rhombohedral Hf5Al2C3 (space group R-3m, rhombohedral) | PBE (remark: doubtful) | electronic DOS in a window of about ±0.2 eV centered on the Fermi energy: 0.237 states/eV per atom
rhombohedral KVS2 (space group R3m, rhombohedral) | PBEsol | electronic DOS in a window of about ±0.2 eV centered on the Fermi energy: 1.052 states/eV per atom | mean Fermi speed: 0.771 10⁵ m/s | DOS spin polarization near EF: 99.96 % | maximum local spin moment: 1.786 μ_B